DFT results

formula; space group; case; functional; remark; result
(110) Cs₃Te₂Se₂ surface; No. 2; 8.8 Å film; hybrid DFT (HSE06); -; calculated band gap 1.5 eV
BiGaO₃ (bismuth gallium oxide); No. 14; (001) surface plane, 11.3 Å film; r2SCAN+rVV10; -; surface energy 0.6 J/m2
Pd₈SnAs₂ (palladium tin arsenide); No. 2; (100) surface plane, 13.4 Å film; DFT (r2SCAN); -; surface energy 1.2 J/m2
Ti2Ir; I4/mmm; (100) surface, 6.1 Å film; DFT (PBEsol); -; density of states within about 0.2 eV of the Fermi level 1.254 states/eV per atom
Sc₄Si₃ (scandium silicide); No. 220; point defect C_Si, 1 in 12; hybrid DFT (HSE06); -; substitution energy 1.7 eV
Ca₄Pd₂N (calcium palladium nitride); No. 139; (100) surface plane, 11.7 Å film; hybrid DFT (HSE06); -; work function 2.7 eV
NbCs₂Br₂I₄; No. 139; point defect Bi_Nb, 1 in 4; DFT (r2SCAN); -; substitution energy 0.1 eV
ZrNbCo₄ intermetallic; No. 216; point defect Zr_Co×, 24-atom cell; hybrid DFT (HSE06); -; "density of states within about 0.4 eV of the Fermi level 0.585 states/eV per atom; spin polarisation near the Fermi level 22.09 %; net spin moment of the cell 21.67 μB; largest spin moment on one atom 1.892 μB"
AuGa2; Fm-3m; (111) surface, 10.5 Å film; DFT (LDA); doubtful: it includes the strain energy of another functional's geometry; surface energy 0.9 J/m2
Ca₂PdAu intermetallic; No. 123; point defect V_Au×, 32-atom cell, from the pure elements; PET-OMAD-S (machine-learned potential); -; formation energy 1.3 eV
La₃SnO₂ (lanthanum tin oxide); No. 139; point defect Laᵢ×, 30-atom cell, from the pure elements; DFT (r2SCAN); -; formation energy 3.4 eV
MnFe₅ intermetallic; No. 1; -; DFT (LDA); -; density of states within about 0.4 eV of the Fermi level 1.229 states/eV per atom
CoPt₄Ni₄ intermetallic; No. 139; -; DFT (PBEsol); -; "density of states within about 0.2 eV of the Fermi level 1.446 states/eV per atom; spin polarisation near the Fermi level -56.79 %; shear modulus (Hill average) 95.61 GPa; Young's modulus (Hill average) 253.5 GPa; elastic constant C11 393.2 GPa; elastic constant C12 151.2 GPa"
(100) Sr₂O₅I surface; No. 5; 13.6 Å film; MS0; doubtful: the cells may differ in a second way, such as a distortion that only some of them made, so their differences needn't come from the stated change; density of states within about 0.2 eV of the Fermi level 0.422 states/eV per atom
Ti₃MoCo₂ intermetallic; -; thin film exposing the (101) face, about 9 Å thick ({310} on the underlying cubic axes), with Rh for the outermost Co; hybrid DFT (HSE06); -; magnetic moment 0.2 μB/atom
WTaGeSi₃; No. 99; point defect Zr_W, 1 in 4; DFT (r2SCAN); -; density of states within about 0.4 eV of the Fermi level 0.252 states/eV per atom
In2Ga3Al3P8; Pm; Zn substituting for In (site 1 of 2), 1 in 4; DFT (r2SCAN); -; "lattice constant a 6.814 Å; lattice constant b 3.888 Å; lattice constant c 13.04 Å; mean distance from the doped site to its 4 nearest neighbours 2.373 Å; change in volume per atom -1.690 %"
HgBa₂AsSb; No. 2; point defect V_Ba× (3-fold site), 30-atom cell; DFT (r2SCAN); -; "calculated widest gap near the Fermi level 0.538 eV; calculated gap between filled and empty levels 0.000 eV"
NbCu2; I4/mmm; (100) surface, 6.8 Å film; DFT (PBEsol); -; surface energy 2.4 J/m2
RbLiHgF6; P312; neutral F interstitial, 27-atom cell, from the pure elements; DFT (r2SCAN); -; formation energy -0.3 eV
Mg₂HfO₄ (magnesium hafnium oxide); No. 227; point defect V_Hf×, 28-atom cell; hybrid DFT (HSE06); -; "calculated widest gap near the Fermi level 5.062 eV; calculated gap between filled and empty levels 5.062 eV"
Al₂Ga₂P₃As; No. 6; point defect V_P× (site 3 of 3), 32-atom cell; r2SCAN+D3(BJ)-ATM; doubtful; "net spin moment of the cell 0.333 μB; largest spin moment on one atom 0.066 μB"
ZrHf₃Sb₂As₂; No. 156; point defect V_As× (next to 3 Hf and 3 Zr), 32-atom cell; hybrid DFT (HSE06); -; density of states within about 0.4 eV of the Fermi level 0.385 states/eV per atom
Ta₅Mo intermetallic; No. 164; (10-10) surface plane, 15.9 Å film; hybrid DFT (HSE06); -; work function 3.7 eV